Simulation summary

- MAB phase manganese aluminum boride (041) surface: DFT-r2SCAN γ$_{surf}$ 1.9 J/m^2
- CsCl-type titanium aluminide (211) surface: DFT-r2SCAN γ$_{surf}$ 1.7 J/m^2
- CoTiO3 (R-3), (20-25) surface: DFT-r2SCAN γ$_{surf}$ 1.1 J/m^2
- YNiSn3 (Pbcm), (301) surface, no spin: DFT-r2SCAN (remark: perhaps lowered by a distortion) γ$_{surf}$ 0.9 J/m^2
- TaW$_3$ (110) surface (Immm, orthorhombic): DFT-r2SCAN γ$_{surf}$ 3.8 J/m^2
- HfVW (011) surface (Imma, orthorhombic): DFT-r2SCAN γ$_{surf}$ 2.9 J/m^2
- Sc3MgCo8 (R3m), (01-12) surface: DFT-r2SCAN γ$_{surf}$ 2.0 J/m^2
- Sr$_3$SnS$_4$ (201) surface (Cmmm, orthorhombic): r²SCAN+rVV10 γ$_{surf}$ 0.5 J/m^2
- thallium indium diselenide (TlInSe$_2$) (R$\bar{3}$m, rhombohedral), (0001) face: r²SCAN+rVV10 (remark: may be polar) γ$_{surf}$ 0.6 J/m^2
- Ba$_3$SrCa$_2$Mo$_2$O$_{12}$ (211) surface (P$\bar{4}$m2, tetragonal): DFT-r2SCAN γ$_{surf}$ 1.1 J/m^2
- Pb4SnTeS4 (R3m), (0001) surface: r²SCAN+rVV10 γ$_{surf}$ 0.4 J/m^2
- Zr2FeCo3 (R-3m), (12-32) surface: DFT-r2SCAN γ$_{surf}$ 2.4 J/m^2
- gamma-Ba$_4$Ta$_2$O$_9$ (10$\bar{1}$4) surface (P6$_3$/m, hexagonal): DFT-r2SCAN γ$_{surf}$ 0.7 J/m^2
- ε-dititanium nitride (210) surface (P4$_2$/mnm, tetragonal): DFT-r2SCAN γ$_{surf}$ 2.4 J/m^2
- chalcopyrite cadmium germanium arsenide (211) surface (I$\bar{4}$2d, tetragonal): r²SCAN+rVV10 γ$_{surf}$ 0.8 J/m^2
- Er$_5$Ge$_3$N (0001) surface (P6$_3$/mcm, hexagonal): r²SCAN+rVV10 γ$_{surf}$ 1.6 J/m^2
- Sc3Au4Zn2 (Amm2), (120) surface: DFT-r2SCAN γ$_{surf}$ 1.2 J/m^2
- HfSe$_2$S (001) surface (P2$_1$/m, monoclinic): DFT-r2SCAN γ$_{surf}$ 0.0 J/m^2
- Th$_3$Ni$_2$B$_2$C$_3$ (110) surface (I4/mmm, tetragonal), no spin: DFT-r2SCAN γ$_{surf}$ 1.4 J/m^2
- Mn$_3$Si$_2$Se$_6$ (10$\bar{1}$2) surface (P$\bar{3}$1c, trigonal): DFT-r2SCAN γ$_{surf}$ 0.4 J/m^2
- CsSbO$_2$ (021) surface (C2/c, monoclinic): DFT-r2SCAN γ$_{surf}$ 0.3 J/m^2
- YMgCo2Ni2 (Imm2), (121) surface: DFT-r2SCAN γ$_{surf}$ 1.7 J/m^2
- MnFe5 (P4/mmm), (100) surface: DFT-r2SCAN γ$_{surf}$ 2.2 J/m^2
- V$_4$Mo$_3$Al (100) surface (P4/mmm, tetragonal): DFT-r2SCAN γ$_{surf}$ 2.6 J/m^2